[rev-vdW-DF2//r2SCAN+rVV10] H2 adsorbed on fluorinated bixbyite Y2O3(111), with 3.1 bridging F per nm², coverage 0.52 per nm², intact (remark: not checked against measurements): ΔE_ads (negative means binding) = -0.14 eV
[RPBE//rev-vdW-DF2] HCHO* on Cl-precovered Mo(110), 8.9 Cl nm⁻², 1.12 nm² cell (remark: the same calculation in rev-vdW-DF2 missed its lab check on clean surfaces; the layer rearranges into a higher form than its reference, and a lower one may exist): binding energy to the surface (negative if bound) = 0.57 eV, shift in adsorption energy vs. the clean surface (positive if weaker) = 2.14 eV